{"formula": "α-Al2O3", "sg": "R-3c", "case": "Si on Al's site next to Zr on Al's site, charge +1, spin 1/2, about C1 symmetry, nucleus: O with 1 Si at 1.69 Å, 2 Al at 1.90 to 2.17 Å and 1 Zr at 2.09 Å, 2.09 Å from the atom with the most spin", "xc": "r2SCAN on HSE06 geometries", "remark": "this charge is never the stable one", "¹⁷O NQCC [MHz]": -3.78, "Voronoi spin population of the atom [electrons]": 0.072}